DFT results

At the DD-r²SCAN level, C on O's site in HfO2 (Pca21) (on the O site with 4 Hf neighbours at a mean 2.18 Å, net spin 0 μB at charge +6 and 1 μB at charge +5, in a metastable form at charge +5) (remark: it has rearranged away from the named sites; one charge is never the lowest (negative U); an unsure charge correction; a lower structure may be missing; such values missed their lab check) shows a vertical emission energy if radiative (electron capture at charge +6) of 1.10 eV, a vertical photoionization energy (electron release from charge +5) of 3.53 eV, a vertical emission energy if radiative (hole capture at charge +5) of 3.34 eV and a vertical photoionization energy (hole release from charge +6) of 5.77 eV.
At the hybrid DFT (HSE06) level, an Al<sub>i</sub> center in aluminum nitride (net spin 1 μB at charge +2 and 0 μB at charge +1) (remark: one charge is never the lowest (negative U); such energies were too low in their lab check) shows a vertical emission energy if radiative (electron capture at charge +2) of 0.84 eV, a vertical photoionization energy (electron release from charge +1) of 3.41 eV, a vertical emission energy if radiative (hole capture at charge +1) of 2.19 eV and a vertical photoionization energy (hole release from charge +2) of 4.75 eV.
According to DD-r²SCAN, a vacancy of Al in theta-Al2O3 (C2/m) (on the Al site with 4 O neighbours at a mean 1.77 Å, net spin 2 μB at charge -1 and 1 μB at charge -2, in a metastable form at charge -1) (remark: such values missed their lab check) has a vertical emission energy if radiative (electron capture at charge -1) of 4.17 eV, a vertical photoionization energy (electron release from charge -2) of 7.48 eV, a vertical emission energy if radiative (hole capture at charge -2) of 1.17 eV and a vertical photoionization energy (hole release from charge -1) of 4.48 eV.
At the DD-r²SCAN level, the As<sub>Si</sub>–Si<sub>i</sub> complex in silicon (net spin 0 μB at charge +3 and 1 μB at charge +2) (remark: one charge is never the lowest (negative U); the pair isn't bound at some charges; such values missed their lab check) shows a vertical emission energy if radiative (electron capture at charge +3) of 0.72 eV and a vertical photoionization energy (hole release from charge +3) of 0.42 eV.
According to hybrid DFT (HSE06), an Ir<sub>Ga</sub> center in monoclinic gallium oxide (on the Ga site with 6 O neighbours at a mean 2.00 Å, net spin 1 μB at charge +1 and 0 μB at charge 0) (remark: the host also self-traps holes; such energies were too low in their lab check) has a vertical emission energy if radiative (hole capture at charge 0) of 1.54 eV and a vertical photoionization energy (hole release from charge +1) of 3.10 eV.
According to HISS, a V<sub>Y</sub> center in cubic yttrium oxide (on the Y site with 6 O neighbours at a mean 2.28 Å, net spin 3 μB at charge +2 and 2 μB at charge +1) (remark: the spin is unsure; such values missed their lab check) has a vertical emission energy if radiative (electron capture at charge +2) of 3.67 eV.